According to DFT-r2SCAN, cubic sodium yttrium ruthenium hydride NaYRuH6 (F-43m, no. 216) ((111) in-plane biaxial strain of -1.6%) has an energy difference ΔE with respect to the unstrained lattice of 2.367 meV atom⁻¹ and a mean in-plane stress σ∥ (positive = tensile) of -2.579 GPa.